First-principles data

Compound, System, Theory, Remark, Result
"Ge–O bond-breaking reaction in acid hydrolysis of SiGe oxide with H3O⁺(aq), modeled by the Ge(OH)3-OSiH3 cluster", "2 added explicit waters, c(etchant) = 1 mol/L, along the associative path", LC-ωPBE-D3(BJ)/SMD//B3LYP-D4, "this method missed its lab check; probably too high, as the hydronium must stay beside the bond", "reactant-complex free energy at 25 °C, referenced to the free reactants 26.8 kJ/mol; ΔG of the first intermediate (adduct) vs. separated reactants at 25 °C 45.8 kJ/mol; ΔG‡(TS2, H transfer) measured from the separated reactants at 25 °C 61.6 kJ/mol; ΔG(IM2) relative to isolated reactants (adduct, T = 25 °C) 48.3 kJ/mol; Gibbs energy of the third activated complex (breaking of the Ge-O bond and transfer of H) minus that of the separated reactants at 25 °C 54.8 kJ/mol; free energy of the product complex with respect to the isolated reactants at 25 °C 42.2 kJ/mol"
the aqueous cleavage of the Si-N bond of Si(OH)3-NH2 (a cluster model of silicon nitride) by OH⁻, "2 further explicit waters, etchant at 1 mol/L, associative path", ωB97M-V/C-PCM//B3LYP-D4, this method missed its lab check, "reactant-complex free energy at 25 °C, referenced to the free reactants -8.5 kJ/mol; Gibbs free energy change at 25 °C from the separated reactants to transition state 1 (Si-O bond-forming step) 27.9 kJ/mol; ΔG of the first intermediate (adduct) vs. separated reactants at 25 °C 5.2 kJ/mol; ΔG‡(TS2, H transfer) measured from the separated reactants at 25 °C 20.8 kJ/mol; ΔG(IM2) relative to isolated reactants (adduct, T = 25 °C) -3.3 kJ/mol; free energy of the H-transfer transition state TS3 relative to the isolated reactants at 25 °C 4.3 kJ/mol"
cleavage of the Hf–O bond by aqueous F⁻ in the Hf(OH)3-OHf(OH)3 cluster model of HfO2, "2 additional explicit water molecules, 1 M etchant, pathway in which the metal first binds the incoming group", PBE0-D3(BJ)/SMD//B3LYP-D4, "this method missed its lab check; includes the metal's uptake of water; the metal may hold too few waters; forms with a further bridge, which can be much lower, were left out", "reactant-complex free energy at 25 °C, referenced to the free reactants -34.3 kJ/mol; Gibbs free energy change at 25 °C from the separated reactants to transition state 1 (Hf-F bond-forming step) -13.3 kJ/mol; relative free energy ΔG of IM1 at 25 °C (bond still intact, new ligand other than water at the metal centre, separated reactants taken as zero) -84.6 kJ/mol; ΔG‡(TS2, H transfer) measured from the separated reactants at 25 °C -37.8 kJ/mol; Gibbs free energy change at 25 °C from the separated reactants to the second intermediate, with the bond intact and a new non-water ligand on the metal center -87.0 kJ/mol; Gibbs energy of the third activated complex (breaking of the Hf-O bond and transfer of H) minus that of the separated reactants at 25 °C -39.1 kJ/mol"
cleavage of the Si–O bond by H3PO4 in water for the SiF3-OSiF3 cluster model of SiO2, "3 added explicit waters, c(etchant) = 1 mol/L, along the associative path", r²SCAN-D4/SMD//B3LYP-D4, this method missed its lab check, "reactant-complex free energy at 25 °C, referenced to the free reactants 10.6 kJ/mol; relative Gibbs energy of TS1 (Si-O bond forming and H transfer, 25 °C, separated reactants taken as zero) 12.1 kJ/mol; ΔG of the first intermediate (adduct) vs. separated reactants at 25 °C -7.2 kJ/mol; G(TS2) − ΣG(isolated reactants) for the Si–O bond-forming step at 25 °C 13.3 kJ/mol; ΔG(IM2) relative to isolated reactants (adduct, T = 25 °C) -8.5 kJ/mol; G(TS3) − G(separated reactants) at 25 °C for Si–O bond breaking with 2 H transfers 26.0 kJ/mol"
the aqueous cleavage of the Ge-F bond of Ge(OH)3-F by F⁻, "3 further explicit waters, etchant at 1 mol/L, associative path", ωB97M-V/SMD//B3LYP-D4, this method missed its lab check, "reactant-complex free energy at 25 °C, referenced to the free reactants 9.2 kJ/mol; Gibbs free energy change at 25 °C from the separated reactants to transition state 1 (Ge-F bond-forming step) 20.9 kJ/mol; ΔG(separated reactants → intermediate adduct) at 25 °C -19.4 kJ/mol; ΔG_TS2 relative to the free reactants (Ge-F breaking, T = 25 °C) 17.6 kJ/mol; free energy of the product complex with respect to the isolated reactants at 25 °C 10.2 kJ/mol"
"WO3 etching in water (cluster WO2(OH)-OWO2OH, W-O bond broken by 2 HF)", "3 extra explicit H2O, [preassociated etchant] = 1 M, via initial coordination of the entering group to the metal", r²SCAN-D4/SMD//B3LYP-D4, "this method missed its lab check; includes the metal's uptake of water; the metal may hold too few waters; forms with a further bridge, which can be much lower, were left out", "reactant-complex free energy at 25 °C, referenced to the free reactants -13.6 kJ/mol; relative Gibbs energy of TS1 (W-F bond forming and H transfer, 25 °C, separated reactants taken as zero) -12.1 kJ/mol; relative free energy ΔG of IM1 at 25 °C (bond still intact, new ligand other than water at the metal centre, separated reactants taken as zero) -64.2 kJ/mol; ΔG‡(TS2, H transfer) measured from the separated reactants at 25 °C -24.4 kJ/mol; Gibbs free energy change at 25 °C from the separated reactants to the second intermediate, with the bond intact and a new non-water ligand on the metal center -31.2 kJ/mol; Gibbs free energy change from the isolated reactants to transition state 3 (tungsten–oxygen bond scission) at 25 °C -14.3 kJ/mol"
cleavage of the Si–O bond by aqueous F⁻ in the SiF3-OSi(OH)3 cluster model of SiO2, "6 added explicit waters, c(etchant) = 1 mol/L, along the associative path", LC-ωPBE-D3(BJ)/SMD//B3LYP-D4, this method missed its lab check, "reactant-complex free energy at 25 °C, referenced to the free reactants 0.7 kJ/mol; Gibbs free energy change at 25 °C from the separated reactants to transition state 1 (Si-F bond-forming step) 3.2 kJ/mol; ΔG of the first intermediate (adduct) vs. separated reactants at 25 °C -45.1 kJ/mol; G(TS2) − ΣG(isolated reactants) for the Si–O bond-forming step at 25 °C -22.2 kJ/mol; ΔG(IM2) relative to isolated reactants (adduct, T = 25 °C) -45.8 kJ/mol; ΔG(INT3, adduct) vs. separated reactants at 25 °C -24.9 kJ/mol"
the aqueous cleavage of the Ge-Si bond of GeH(OH)2-SiH3 (a cluster model of SiGe) by water (helped by NH3), "3 further explicit waters, etchant at 1 mol/L, associative path", LC-ωPBE-D3(BJ)/SMD//B3LYP-D4, this method missed its lab check, "reactant-complex free energy at 25 °C, referenced to the free reactants 14.7 kJ/mol; ΔG of the first intermediate (adduct) vs. separated reactants at 25 °C 52.9 kJ/mol; ΔG_TS2 relative to the free reactants (Ge-Si breaking, T = 25 °C) 131.9 kJ/mol; Gibbs energy of the 2nd intermediate with respect to the infinitely separated reactants at 25 °C (bond ruptured, new group attached to the centre) 117.0 kJ/mol; free energy of the H-transfer transition state TS3 relative to the isolated reactants at 25 °C 124.3 kJ/mol; free energy of the product complex with respect to the isolated reactants at 25 °C -1.7 kJ/mol"
the aqueous cleavage of the Si-N bond of Si(OH)2F-NHSiH3 (a cluster model of silicon nitride) by HF with H3O⁺, "3 further explicit waters, etchant at 1 mol/L, its parts already together, associative path", LC-ωPBE-D3(BJ)/SMD//B3LYP-D4, this method missed its lab check, "reactant-complex free energy at 25 °C, referenced to the free reactants 28.4 kJ/mol"
aqueous cleavage of the Si-As bond of SiH2(OH)-AsH2 (a cluster model of arsenic-doped silicon) by F⁻ with NH4⁺, "explicit solvation by 3 extra waters, 1 molar etchant in preassociated form, associative channel", ωB97M-V/C-PCM//B3LYP-D4, this method missed its lab check, "reactant-complex free energy at 25 °C, referenced to the free reactants 22.2 kJ/mol; Gibbs free energy change at 25 °C from the separated reactants to transition state 1 (Si-F bond-forming step) 38.4 kJ/mol; ΔG of the first intermediate (adduct) vs. separated reactants at 25 °C 24.4 kJ/mol; ΔG_TS2 relative to the free reactants (Si-As breaking, T = 25 °C) 25.9 kJ/mol; Gibbs energy of the 2nd intermediate with respect to the infinitely separated reactants at 25 °C (bond ruptured, new group attached to the centre) 11.7 kJ/mol; free energy of the H-transfer transition state TS3 relative to the isolated reactants at 25 °C 13.0 kJ/mol"
the aqueous cleavage of the Si-Ge bond of SiH(GeH3)2-GeH3 (a cluster model of SiGe) by HF2⁻ with NH4⁺, "3 further explicit waters, etchant at 1 mol/L, its parts already together, associative path", ωB97M-V/SMD//B3LYP-D4, this method missed its lab check, "reactant-complex free energy at 25 °C, referenced to the free reactants 24.4 kJ/mol; ΔG‡(TS1) relative to separated reactants (Si–F formation + 2 H transfers, 25 °C) 75.8 kJ/mol; ΔG of the first intermediate (adduct) vs. separated reactants at 25 °C 67.0 kJ/mol; Gibbs energy of the 2nd intermediate with respect to the infinitely separated reactants at 25 °C (bond ruptured, new group attached to the centre) 95.1 kJ/mol; free energy of the H-transfer transition state TS3 relative to the isolated reactants at 25 °C 95.8 kJ/mol; free energy of the product complex with respect to the isolated reactants at 25 °C -36.8 kJ/mol"
the aqueous cleavage of the Ga-O bond of Ga(OH)2(H2O)-OGa(OH)2(H2O) (a cluster model of Ga2O3) by H2SO4, "3 further explicit waters, etchant at 1 mol/L, its parts already together, a path on which the metal first binds the new group", LC-ωPBE-D3(BJ)/SMD//B3LYP-D4, "this method missed its lab check; includes the metal's uptake of water; the metal may hold too few waters; forms with a further bridge, which can be much lower, were left out", "reactant-complex free energy at 25 °C, referenced to the free reactants -54.9 kJ/mol; Gibbs free energy change at 25 °C from the separated reactants to transition state 1 (Ga-O bond-forming step) -36.3 kJ/mol; free-energy change from the separated reactants to the second transition state (Ga–O bond scission accompanied by hydrogen transfer) at 25 °C -12.2 kJ/mol; free energy of the product complex with respect to the isolated reactants at 25 °C -57.2 kJ/mol"